Calculated properties

formula & system & method & remark & core-level P 2p3/2 binding-energy shift (relative to P bonded to 3 O and C in gaseous BuPO3H2) [eV] \\
\hline
hydroxylated monoclinic ZrO$_{2}$(-111) surface (4.5 bridging OH/nm²) & P atom (bonded to 3 O and C) of intact adsorbed BuPO3H2, surface concentration Γ = 0.75 nm⁻² & PBEsol ΔSCF on r2SCAN+rVV10 geometries & not checked against measurements; at best metastable, as a reacted form is lower & -1.09 \\